Calculated properties

According to PBE+D3, Pb(Li) in lithium thiogallate (LiGaS2) (R3m) (1 out of 7) (remark: doubtful: it includes the strain energy of another functional's geometry) has an energy of substitution of 2.91 eV. According to DFT-PBEsol, a (001)-cut slab of AgCa (t ≈ 14 Å, outermost Ag atoms replaced with Zn) has a density of electronic states g(E) within roughly 0.2 eV on either side of the Fermi level of 0.711 states/eV per atom. According to vdW-DF-cx, Ga(Sn) in Ge4Si3Sn (P-43m) (1 out of 4) has a computed widest band gap in the vicinity of the Fermi level of 0.298 eV and a computed E_gap (HOMO-LUMO) of 0.000 eV. According to DFT-r2SCAN, a substitutional Rb impurity at the K site (6-fold site) in K3GaO3 (C2/m) (1/12 substitution) (remark: doubtful: it includes the strain energy of another functional's geometry) has an energy of substitution of 0.24 eV.